DFT results

HgZn4S2Te3 (space group Cm)
functional: AM05
remark: doubtful: it includes the strain energy of another functional's geometry
E$_{f}$: -0.4 eV/atom

HfSe$_{5}$Te$_{5}$Zr$_{4}$ (space group P3m1, #156)
functional: rev-vdW-DF2
E$_{f}$: -1.1 eV/atom

Au$_{4}$Zr (space group I4/m, #87)
functional: HSE
E$_{f}$: -0.4 eV/atom

Co$_{3}$La$_{4}$Zn (space group Pmm2, #25)
functional: PET-OMat-S (machine-learned potential)
remark: doubtful: it relaxed to a cell whose proportions differ from the given one's by over 8%
E$_{f}$: -0.1 eV/atom

Fe$_{4}$InTi (space group F$\bar{4}$3m, #216)
functional: OFR2
remark: doubtful: it includes the strain energy of another functional's geometry
E$_{f}$: -0.2 eV/atom

C$_{6}$GeSnZr$_{6}$ (space group R3m, #160)
functional: r²SCAN
E$_{f}$: -0.2 eV/atom

AsTe$_{2}$ (space group R$\bar{3}$m, #166)
functional: r²SCAN+D4
remark: doubtful: it includes the strain energy of another functional's geometry
E$_{f}$: 0.1 eV/atom

Ag$_{2}$CaSSe$_{3}$Si (space group Cm, #8)
functional: MACE-MPA-0 (machine-learned potential)
E$_{f}$: -0.7 eV/atom

C$_{2}$N$_{2}$Nb$_{3}$V (space group P3m1, #156)
functional: HSE
E$_{f}$: -0.7 eV/atom

PtZn2Ag2 (space group Cm)
functional: HSE
E$_{f}$: -0.3 eV/atom

AgS$_{2}$Sb (space group Pnma, #62)
functional: LDA
remark: doubtful: it includes the strain energy of another functional's geometry
E$_{f}$: -0.2 eV/atom
experiment: AgS2Sb (phase not stated): formation enthalpy -103 kJ/mol (298 K, EMF)

Hf$_{3}$P$_{2}$Sc (space group P$\bar{4}$m2, #115)
functional: RPA@r²SCAN
E$_{f}$: -0.8 eV/atom

NaLi2MoO4 (space group P-42c)
functional: r²SCAN
E$_{f}$: -2.1 eV/atom

Ti2Co3Ga (space group R-3m)
functional: GGA-PBEsol
E$_{f}$: -0.4 eV/atom

CrNi$_{3}$Ti$_{4}$ (space group P4/mmm, #123)
functional: PET-OMat-S (machine-learned potential)
E$_{f}$: -0.3 eV/atom

Ag5Al4 (space group P-1)
functional: SevenNet-0 (machine-learned potential)
E$_{f}$: -0.1 eV/atom